Computed values

Task: estimate the r²SCAN result for Au3Pd4Y (Pmma).
Answer: bulk modulus 146 GPa

Task: estimate the r²SCAN result for Pt2Ni3Mn2 (C2/m).
Answer: bulk modulus 179 GPa

Task: estimate the r²SCAN result for CaLaPd4Ge2 (P-6m2).
Answer: bulk modulus 79 GPa

Q: What does r²SCAN+rVV10 give for C16H28N2O5 (P1)?
A: The bulk modulus is 13 GPa.

Task: estimate the r²SCAN+rVV10 result for MoW3Te2Se2S4 (P3m1).
Answer: bulk modulus 54 GPa

Task: estimate the r²SCAN result for NiZn4Se5 (P1).
Answer: bulk modulus 64 GPa

Q: What does r²SCAN give for Bi2Pt2ZrMg (I-42d)?
A: The bulk modulus is 107 GPa.

Q: What does r²SCAN give for Pb3AgLa5 (P6_3/mcm)?
A: The bulk modulus is 50 GPa.